Calculated properties

C34H44 [P-1], at 0.5 GPa by BEEF-vdW -> theoretical bandgap 1.54 eV
Cs3Au2I [C2/c] by PET-MAD-S 1.6 (machine-learned potential) -> isotropic shear modulus μ (Hill approximation) 5.02 GPa, Young's modulus (Voigt–Reuss–Hill average) 12.64 GPa, maximum phonon frequency at Γ (simulation cell) 77.59 cm⁻¹, energy relative to the Immm ordering -0.776 meV/atom, νH 0.258, aggregate compressional wave velocity VP 1.749 km/s
Co1 Cr3 [Pm-3n], -0.8% uniaxial strain along [001] by PBEsol+DMFT -> maximum long-time d-shell magnetic moment in the paramagnetic phase 0.351 Bohr magnetons, largest instantaneous d-electron local moment 1.990 Bohr magnetons, quasiparticle mass renormalization 1.468
Ag2 Cl4 Zn1 [Aem2] by r2SCAN (remark: doubtful: it includes the strain energy of another functional's geometry) -> enthalpy of formation -0.88 eV atom⁻¹